{"formula": "Ca2TiSnO6", "sg": "Pmm2, No. 25", "case": "at p = 4 GPa", "xc": "DFT-PBEsol", "remark": "doubtful", "orientationally averaged effective hole mass (harmonic average) [m0]": 1.545}
{"formula": "In2O3", "sg": "P3121, No. 152", "xc": "RPBE", "remark": "doubtful", "orientationally averaged effective hole mass (harmonic average) [m0]": 2.027}
{"formula": "SnGe3Se4", "sg": "Pm, No. 6", "xc": "GLLB-SC", "orientationally averaged effective hole mass (harmonic average) [m0]": 0.383}
{"formula": "CsNbWO6", "sg": "Imma", "xc": "DFT-r2SCAN", "orientationally averaged effective hole mass (harmonic average) [m0]": 1.584}
{"formula": "AlN", "case": "uniaxial [0001] strain of +0.5%", "xc": "PBEsol+D3(BJ)", "orientationally averaged effective hole mass (harmonic average) [m0]": 0.647}
{"formula": "GaAlN2", "sg": "P3m1, No. 156", "case": "+2.4% biaxial (0001) strain at constant perpendicular cell length", "xc": "revPBE+D3(BJ)", "orientationally averaged effective hole mass (harmonic average) [m0]": 0.558}
{"formula": "W2Mo2S3Se5", "sg": "Cm", "xc": "r2SCAN+D3(BJ)", "orientationally averaged effective hole mass (harmonic average) [m0]": 0.819}
{"formula": "CdZnV2O7", "sg": "C2, No. 5", "xc": "DFT-PBE", "remark": "doubtful", "orientationally averaged effective hole mass (harmonic average) [m0]": 1.635}